Task: estimate the rev-vdW-DF2 result for the reaction Ru(MeCp)* → Ru(cyclo[C(CH2)CHCHCHCH])* + H* on Ru(0001) (remark: this method missed its lab check).
Answer: forward activation barrier from the adsorbed reactant 0.76 eV

Q: What does CCSD(T)//ωB97X-D3(BJ) give for the gas-phase ion-pair formation e⁻ + AlMe2(NCO) → AlMe(NCO)⁺ + CH3⁻ + e⁻ (remark: not checked against measurements)?
A: The 0 K thermochemical threshold energy is 10.37 eV.

Q: What does r2SCAN ΔSCF on r2SCAN+rVV10 geometries give for an Al atom (bonded to O and 2 C, and to 2 Ir of the surface) of intact adsorbed AlMe2(OiPr) on bare Ir(111) slab (coverage 0.98 per nm²) (remark: its lab check passed, but had no case like this; partly dissociated, with a bond stretched by over 18%; its calibration, in a metal, may not carry over)?
A: The Al 2p3/2 core-level binding energy relative to E_F (calibrated against one experimental peak) is 72.88 eV.

Q: What does rev-vdW-DF2 on r2SCAN+rVV10 geometries give for one Ne atom in non-crystalline sp² BN (at one cell's bottleneck, in a ring of 9 B and 9 N atoms, centred 2.17 Å from the nearest atom of the undisturbed glass, closest contact Ne to N 2.36 Å) (remark: not checked against measurements; the glass is a bond-switching model; counted from a lower form of the glass)?
A: The activation energy for diffusion, from the most stable site to the top of the easiest path through the glass is 0.67 eV.

Q: What does r2SCAN+rVV10 give for the 6-cation-layer free-standing (101̄0) slab of hexagonal wurtzite GaN (P63mc) (in-plane lattice relaxed, with areas as cut, bare) (remark: the same calculation in HSE06 missed its lab check; the k-mesh can miss a band edge)?
A: The bulk-referenced ionization potential (average of the two surfaces) is 6.04 eV.

Task: estimate the r²SCAN result for Ta at the coincidence interface of Ru(0001) with Ta-terminated WC-type TaN(0001) (one solute atom per 1.01 nm², matched at 16:13 surface cells, rotated by 13.9°, TaN strained by 2.2% and 2.2%) (remark: this method missed its lab check; an idealized interface, with no sites tried inside the TaN; the host has moments that may be an artifact; the conductor would break within itself first).
Answer: effect of solute on work of separation, per solute atom, Rice-Wang (positive = cohesion-enhancing, negative = embrittling), Ru-side fracture surface carrying the solute -0.33 eV and segregation-induced change in ideal work of fracture per unit area, solute ending up on the Ru fracture surface -0.05 J/m2

Task: estimate the ωB97M-V/SMD//B3LYP-D4 result for Si–Si bond cleavage by aqueous HF₂⁻ at the (111)-like SiF-Si corner site of the H-terminated Si10 cage cluster (3 further explicit waters, etchant at 1 mol/L, associative path) (remark: this method missed its lab check).
Answer: electronic energy of the pre-reaction complex with respect to the separated reactants -22.4 kJ mol⁻¹, electronic energy of the first saddle point (Si–F bond formation) measured from the separated reactants -15.0 kJ mol⁻¹, electronic energy change from the separated reactants to the first intermediate (adduct) -31.3 kJ mol⁻¹, E_el(INT2, bond cleaved, new group on the center) − E_el(separated reactants) 6.0 kJ mol⁻¹, E(TS3) − E(separated reactants) for the step with 2 H transfers 34.4 kJ mol⁻¹ and E_el(product complex) − E_el(separated reactants) -146.2 kJ mol⁻¹

Task: estimate the r²SCAN result for an O atom (neighbours Zn at 1.92 Å (which has 4 O), In at 2.05 Å (5 O), In at 2.09 Å (5 O); 3.07 Å from the defect) at an O vacancy (charge +1; the missing O was bonded to 2 In, 1 Ga and 1 Zn; nearest metals Zn at 2.1 Å, In at 2.2 Å, In at 2.3 Å, Ga at 2.5 Å and In at 3.3 Å) in amorphous indium gallium zinc oxide with an atomic ratio of In:Ga:Zn = 1:2:1 (remark: a learned potential made the glass; this form is never the stable one in HSE06).
Answer: N_s↑ − N_s↓ in the atom's PAW sphere 0.004 electrons and atomic p spin population (PAW sphere) 0.036 electrons

Q: What does DD-PBE0 give for an interstitial O2 molecule in amorphous Ga-Zn oxide (Ga:Zn = 2:1) (at a site beside a void where it rests at charge 0 as a triplet O2 molecule, with O bonded to no metal, and O bonded to no metal) (remark: a learned potential made the glass; not checked against measurements, and a related check on crystals missed; one site in one model)?
A: The effective two-electron correlation energy (U_eff) is -0.16 eV.

Task: estimate the r²SCAN result for a Cl interstitial defect in cubic diamond (C) (charge +1).
Answer: Cl self-force constant along the softest principal axis 17.6 eV/Å², on-site force constant of Cl along the intermediate principal axis 54.1 eV/Å² and on-site force constant of Cl along the stiffest direction 118 eV/Å²

Q: What does rev-vdW-DF2 give for SiCl₃N(CH₃)₂* → SiCl₂N(CH₃)₂* + Cl* on Co/Si-terminated CoSi(100) (remark: DFT didn't follow the whole path)?
A: The silicon-chlorine distance in the activated complex (bond being broken) is 2.16 Å, the magnitude of the TS imaginary frequency with the slab atoms held fixed is 96 cm-1, the net Bader charge of the adsorbate at the transition state is -0.10 e and the ZPE difference between transition state and initial state is 0.02 eV.

Task: estimate the HSE06 on r2SCAN geometries result for an In atom (bonded to 6 O; 2.30 Å from the defect) at an O vacancy (charge 0; the missing O was bonded to 1 In and 2 Ga; nearest metals Ga at 1.6 Å, Ga at 1.8 Å, In at 2.3 Å, Zn at 2.9 Å and Zn at 3.0 Å) in InGaZnO₄ in the amorphous phase (remark: such values missed their lab check, which had only other elements; a learned potential made the glass; the sign means little, as η is near 1).
Answer: ¹¹⁵In quadrupole coupling C_Q (eQV_zz/h) -200 MHz